Compound; System; Functional; Remark; Formation energy at the electrode's Fermi level (against α-rhombohedral B) [eV]
interstitial B in a stack with an a-Al₂O₃ dielectric and Ru(0001) top and bottom electrodes; 1.5 Å from the outermost electrode layer at interface 1, areal density 10.5×10¹³ cm⁻²; r2SCAN; "one site in one model; not checked against measurements"; -1.10